Q: What does HSE give for Ba4TiAs4(100) (P-43n) (terminated by 4 Ba (out of Ba4As2), with 2 Ba, 2 As, 4 As and 3 Ti beneath, from the bulk band edges)?
A: The ionization potential is 2.82 eV.

Task: estimate the HSE result for MgSe2(001) (Pnnm) (terminated by a half layer of MgSe2, with MgSe2 beneath, from the bulk band edges).
Answer: ionization potential 5.81 eV

Task: estimate the HSE result for Ca5(BO3)3F(11-1) (Cm) (Ca-terminated, with O beneath, from the bulk band edges).
Answer: ionization potential 5.58 eV

Task: estimate the HSE result for the (201) surface of La2Te4O11 (C2/c) (ending in O over Te, from the bulk band edges).
Answer: ionization potential 6.82 eV

Q: What does r²SCAN give for calcium peroxide(210) (Pna21) (O-terminated, with Ca beneath, from the bulk band edges)?
A: The ionization potential is 4.75 eV.

Experimentally, TlI (Cmcm) has an ionisation energy of 5.6 eV (photoelectric emission).
Task: estimate the r2SCAN+rVV10 result for the (010) surface of TlI (Cmcm) (ending in Tl over I, from the bulk band edges).
Answer: ionization potential 5.29 eV

Task: estimate the r²SCAN result for YCuOSe(101) (P4/nmm) (Y-terminated, with CuO beneath, from the bulk band edges).
Answer: ionization potential 3.18 eV

Q: What does r²SCAN give for CuScW2O8(1-11) (P-1) (O-terminated, with O and O beneath, from the bulk band edges)?
A: The ionization potential is 5.87 eV.

Task: estimate the r2SCAN+rVV10 result for ordered MgTe0.75Se0.25(001) (P-4m2) (terminated by a half layer of Mg, with Te, Mg and Se beneath, from the bulk band edges).
Answer: ionization potential 7.10 eV

Q: What does HSE give for the (100) surface of CuAlTeO6 (P42nm) (ending in 3 O over CuAlTe, pattern: 2 of 2 that end so, from the bulk band edges)?
A: The ionization potential is 9.05 eV.

Q: What does HSE give for Mg14CdZnO16(001) (Pmmm) (Mg4O4-terminated, with Mg4O4 and Mg4O4 beneath, from the bulk band edges)?
A: The ionization potential is 4.71 eV.

Task: estimate the HSE result for AgCuHgGeS4(101) (I-4) (terminated by a half layer of Hg, with S beneath, from the bulk band edges).
Answer: ionization potential 5.80 eV

Task: estimate the HSE result for the (10-10) surface of La3CuSnS7 (P63) (ending in S over S and La, from the bulk band edges).
Answer: ionization potential 6.12 eV

Task: estimate the r²SCAN result for PdPt2F9(11-2) (C2) (PtF2-terminated, with F beneath, from the bulk band edges).
Answer: ionization potential 7.60 eV

Q: What does HSE give for barium dititanate(100) (Pnma) (Ba-terminated, with O and O beneath, from the bulk band edges)?
A: The ionization potential is 5.68 eV.

Q: What does HSE give for the (011) surface of Ca(N3)2 (Fddd) (ending in N over N, N and Ca, from the bulk band edges)?
A: The ionization potential is 7.33 eV.